Simulation summary

1. N2O adsorbed on fluorinated bixbyite In2O3(111) with 3.4 bridging F per nm², molecularly adsorbed at 0.56 per nm²: r2SCAN+rVV10 distortion energy of the surface on adsorption 0.02 eV, molecular deformation energy on adsorption 0.01 eV, interaction energy (E_int) of the distorted fragments, adsorbate and surface -0.49 eV, nonlocal correlation contribution to the adsorption energy (dispersion) -0.16 eV, ΔZPE of adsorption 0.02 eV, highest normal-mode wavenumber of the adsorbate in the harmonic approximation 2356 cm-1
2. WF6 adsorbed on zb-ZnS(110) with one H2S per top-layer Zn, 1/3 dissociated into SH and H, molecularly adsorbed at 0.82 per nm²: r2SCAN+rVV10 distortion energy of the surface on adsorption 0.00 eV, molecular deformation energy on adsorption 0.01 eV, interaction energy (E_int) of the distorted fragments, adsorbate and surface -0.38 eV, nonlocal correlation contribution to the adsorption energy (dispersion) -0.23 eV